Q: What does rev-vdW-DF2 give for substitutional chlorine on the selenium site (site 1 of 5) in Pt4SSe5Te2 (space group P3m1, #156) (substitution level 1/15)?
A: The density of states within about 0.4 eV of the Fermi level is 0.335 states/eV per atom.